DFT results

IGZO (InGaZnO$_{4}$) (space group R3m), Nb$_{In}$, substituted fraction x = 1/4; r2SCAN; lattice parameter along the a axis 3.320 angstrom; length of lattice vector c 25.74 angstrom; average distance from the dopant site to its 6 nearest neighbors 2.116 angstrom; ΔV/V (per-atom volumes) 0.486 %
Sr5Ca2 (space group C2/m), neutral Ca vacancy, 28-atom cell, Ca-rich; MACE-MPA-0 (machine-learned potential); E$_{f}$ 0.89 eV
ZrTi$_{6}$Sb$_{6}$ (space group P6/mmm); PBEsol; bulk modulus B 112 GPa
HfZrIr$_{3}$W (space group R3m); optB88-vdW; ΔH$_{f}$ -0.66 eV atom⁻¹
MgAgSn (space group I4/mmm), (110) surface, 4.5 Å film; r2SCAN+SOC (remark: doubtful: it includes the strain energy of another functional's geometry); surface formation energy 0.63 J/m^2
PtPd$_{5}$Ag$_{4}$ (space group P4/mmm), Au$_{Pd}$ (site 1 of 3), substituted fraction x = 1/20; GAM (remark: doubtful: it includes the strain energy of another functional's geometry); substitutional energy -0.11 eV
MgPb$_{3}$S$_{4}$ (space group R$\bar{3}$m), neutral Vac$_{Pb}$ (site 1 of 2), 32 atoms per supercell, pure elements as reference; PBEsol; E$_{f}$ 2.25 eV
hafnium nitride (HfN) (space group P6$_{3}$/mmc); r2SCAN; electronic density of states near the Fermi level (within about 0.4 eV) 0.236 states/eV per atom
BeCdSe$_{2}$ (space group I$\bar{4}$2d), (110) slab, t$_{film}$ = 8.0 Å; r2SCAN; surface formation energy 0.42 J/m^2
V$_{3}$SbRh$_{12}$ (space group Im$\bar{3}$m); r2SCAN; volume per atom 13.9 Å³/atom
Nb$_{4}$Mo$_{3}$Cr (space group P4/mmm), (110) slab, t$_{film}$ = 6.7 Å; PBEsol; mean distance to the closest neighbouring atom 2.681 angstrom; slab thickness between the outermost nuclei 4.452 angstrom; minimum distance between any two atoms 2.558 angstrom
GaPOS3 (space group P1), Cl substituting for O, 16.7% Cl; PBEsol+D3; total magnetic moment per cell 1 μ_B; highest spin magnetic moment among all atomic sites 0.347 μ_B
Hf$_{2}$ZrTaS$_{8}$ (space group C2/m), 2D sheet, 1L; rev-vdW-DF2 (remark: doubtful: it includes the strain energy of another functional's geometry); ΔH$_{f}$ -1.55 eV atom⁻¹
Ni8Cu3 (space group C2/m); r2SCAN; magnetic moment per atom 0.43 Bohr magnetons per atom
Pb$_{2}$ScBiO$_{6}$ (space group R$\bar{3}$); HSE06; hole effective mass (harmonic mean over directions) 1.161 m_e
Zr$_{4}$TiCrN$_{6}$ (space group P3m1), B$_{N}$ (site 3 of 6), substituted fraction x = 1/24; PBEsol; electronic density of states near the Fermi level (within about 0.4 eV) 0.322 states/eV per atom; spin polarization P close to the Fermi level -10.57 %; total magnetic moment per cell 7.683 μ_B; highest spin magnetic moment among all atomic sites 1.855 μ_B